Formula; Space group; Method; Remark; Result; lab value
K₂VSe₃; P1̄; r2SCAN+rVV10; -; volume 30.1 Å³/atom; -
AgCrZrS₄; P2/m; r²SCAN; -; "mean Bader charge (Ag) 0.57 e; mean Bader charge (Cr) 1.40 e; mean Bader charge (Zr) 2.19 e; mean Bader charge (S) -1.04 e"; -
Ca₂CuBe₂P₃; P6₃/mmc; r²SCAN; -; "interband onset 1.93 eV; sunlight absorbed by an opaque piece 67 %; daylight through a 10 nm film 42 %; width of hyperbolic range 0.00 eV; mean interband ε2 from 800 to 2500 nm 0.08"; -
C₆H₈N₁₀O₁₀; P1̄; r2SCAN+rVV10; -; "gap slope with pressure -72.9 meV/GPa; calculated gap slope with log volume 1.38 eV; calculated least direct gap slope with log volume 1.85 eV; hydrostatic bulk modulus 18.9 GPa"; -
orthorhombic gadolinium barium copper oxide; -; r²SCAN; -; bulk modulus 127 GPa; bulk modulus = 155 GPa (powder, oxygen-deficient O7-δ, high-pressure X-ray diffraction)
CrZn₅; Cmmm; r²SCAN; -; "nearest neighbours (Zn–Zn) 2.62 Å; nearest neighbours (Cr–Zn) 2.71 Å"; -
Rb₂NaCoH₆; Fm3̄m; HSE; -; "calculated least direct gap 3.87 eV; calculated band gap with spin-orbit coupling 3.78 eV"; -
V₁₂W₃Mo; P4/mmm; r²SCAN; -; states at Fermi level with spin-orbit coupling 1.19 per eV per atom; -
Sr₂La₂Mn₄O₁₁; I4/mmm; r2SCAN+U; -; largest spin moment within a sphere 3.26 μB; -
CeCrTiO₆; P4₂nm; r2SCAN+U shifted to the HSE06 gap; -; "refractive index at long wavelengths 2.61; electronic permittivity 6.84; refractive index at 589 nm 3.09; birefringence at long wavelengths 0.196; birefringence at 589 nm 0.772; onset of direct absorption at 1 per μm 1.80 eV"; -
Fe₆Zn₂B; Fm3̄m; r²SCAN; -; "colour CIELAB (L*) 80; colour CIELAB (a*) 0.00; colour CIELAB (b*) 10; colour CIELAB (C*) 10"; -
Cu₂Mg(PO₄)₂; C2; HSE; -; sizes of the largest moments within atomic spheres (Cu) 0.79 μB; -
BaMg₄Zn₂; Cmmm; r²SCAN; -; "mean Bader charge (Ba) 1.16 e; mean Bader charge (Mg) 0.62 e; mean Bader charge (Zn) -1.81 e"; -
Mg₃CoAl₃Ge₂; P6̄2m; r²SCAN; -; "field gradient Vzz (Mg) -1.08 ×10²¹ V/m²; field gradient's asymmetry (Mg) 0.44; quadrupole coupling size (Mg) 5.19 MHz; highest NQR line (Mg) 1.50 MHz; field gradient Vzz (Co) 4.86 ×10²¹ V/m²; field gradient's asymmetry (Co) 0.00"; -
Gd₂TcGa₆; Fm3̄m; r²SCAN; -; "mean Bader basin volume (Gd) 18.1 Å³; mean Bader basin volume (Tc) 20.1 Å³; mean Bader basin volume (Ga) 18.9 Å³"; -
Hf4Fe3Rh; Pmmm; r²SCAN; -; bulk modulus 165 GPa; -
beta-lithium aluminide; Fd3̄m; r²SCAN; metallic, and in good metals electrons carry most of the heat; "bulk over shear modulus 1.23; longitudinal sound speed 7.72 km/s; transverse sound speed 4.82 km/s; mean sound speed 5.31 km/s; Debye temperature 628 K; minimum lattice thermal conductivity 1.5 W/(m K)"; -
La₅Ni₅Zn₂; C2/m; r²SCAN; -; volume 21.8 Å³/atom; -
CaY₂S₄; Cmcm; r²SCAN; -; distance to the next valence band 0.13 eV; -
C6O3N6; P63/m; r2SCAN+rVV10; -; "mean Bader basin volume (C) 8.0 Å³; mean Bader basin volume (O) 17.2 Å³; mean Bader basin volume (N) 13.8 Å³"; -
La₂PdCu₅; Cmcm; r²SCAN; -; "field gradient Vzz (Pd) 10.7 ×10²¹ V/m²; field gradient's asymmetry (Pd) 0.34; quadrupole coupling size (Pd) 170 MHz; highest NQR line (Pd) 49.9 MHz"; -
SrAg₂V₄O₁₂; P4/nbm; r2SCAN shifted to the HSE06 gap; -; "onset of direct absorption at 1 per μm 3.33 eV; calculated onset above band gap 0.00 eV; onset of direct absorption at 10 per μm 3.38 eV; direct absorption at 589 nm 0.00 per μm; efficiency of an ideal solar cell 0.5 μm thick by direct absorption 2.1 %"; -
NaAgV₂O₄F₄; P2/c; r²SCAN; -; "energy above hull 0.0 meV/atom; cohesive energy 4.90 eV/atom; density 4.19 g/cm³"; -
CaTiNi2; P4/mmm; r²SCAN; -; "absorption of a small sphere in water (400 to 700 nm) 18 μm²/μm³; absorption of a small sphere in water (700 to 1350 nm) 6.0 μm²/μm³"; -
Rb₂AgF₆; I4/mmm; r2SCAN shifted to the HSE06 gap; -; "refractive index at long wavelengths 1.70; electronic permittivity 2.90; refractive index at 589 nm 1.80; birefringence at long wavelengths 0.047; birefringence at 589 nm 0.118; onset of direct absorption at 1 per μm 2.41 eV"; -
C₁₅H₁₆INORu; P1̄; r2SCAN+rVV10; -; "field gradient Vzz (I) 53.9 ×10²¹ V/m²; field gradient's asymmetry (I) 0.03; quadrupole coupling size (I) 897 MHz; highest NQR line (I) 269 MHz"; -
Ag₂CrV₂Te₆; C2/m; r2SCAN+rVV10; -; volume 26.4 Å³/atom; -
Rb₂Cu₂PaSe₄; C2/m; r2SCAN+rVV10; -; net magnetic moment 0.00 μB/atom; -
C₈H₁₄Cl₂Cu₂N₄S₂; P2₁/c; r2SCAN+rVV10; -; "electron mass (at 10° from the normal to the ab plane) 6.4 m_e; electron mass (along b) 47 m_e"; -
LaNiN; P4₂/mmc; r²SCAN; -; "colour CIELAB (L*) 73; colour CIELAB (a*) 2; colour CIELAB (b*) 4; colour CIELAB (C*) 4"; -
Mg5Sb3; Cm; r2SCAN+rVV10; -; electrons outside the atoms per formula unit 0.46; -
Y₂MgIn₂; P4/mbm; r²SCAN; -; volume 26.9 Å³/atom; -